An O atom (bonded to 2 In and 1 Ga; to 2 In and 2 Ga without the defect; 3.07 Å from the defect) at an O vacancy holding one H (charge +1; as H on metal; the missing O was bonded to 1 In, 1 Ga and 2 Zn; nearest metals Zn at 1.7 Å, Zn at 1.8 Å, Ga at 2.1 Å, In at 3.0 Å and Zn at 3.2 Å) in amorphous InGaZnO4 quenched at 3 K/ps was studied in DFT-r2SCAN (remark: such values missed their lab check; a learned potential made the glass; includes a lasting rearrangement of the glass), where its ¹⁷O C_Q equals -4.11 MHz and its EFG asymmetry parameter η equals 0.63.